With RPBE + Boltzmann transport with electron-phonon scattering, we obtain for D022 Al3V (I4/mmm) (remark: the same calculation in r2SCAN missed its lab check; may not be converged) an electron-phonon resistivity at 295 K along [100] of 42.7 μΩ cm, a ρ_ph along the c axis at 295 K of 28.1 μΩ cm, a 295 K lattice-scattering resistivity ρ_ph (harmonic mean over the three principal axes) of 36.4 μΩ cm and a λ_mfp at 295 K, from ρλ/ρ_e-ph of 21.1 nm.
With PBEsol + Boltzmann transport, we obtain for Ti₂Rh (I4/mmm) (remark: the same calculation in r2SCAN missed its lab check) an electron-phonon resistivity at 295 K along [100] of 8.12 μΩ cm, a ρ_ph along the c axis at 295 K of 14.4 μΩ cm and a direction-averaged phonon-limited resistivity at 295 K of 9.50 μΩ cm.